When C12H16Cl2AgN4O8 in P-1, triclinic is calculated with rVV10, the volume is 9.9 Å³ per atom.

When Sr4Hg5La in P4/mmm is calculated with HSE06, the volume is 31.7 Å³ per atom.

We ran PET-OMat-S (machine-learned potential) on PdPtNi4B2 in Amm2, orthorhombic ((001)-plane biaxial strain: +0.8%) and found that its volume is 10.7 Å³ per atom.

We ran rev-vdW-DF2 on P3S3O2 in I4/mmm, tetragonal and found that its volume is 14.4 Å³ per atom.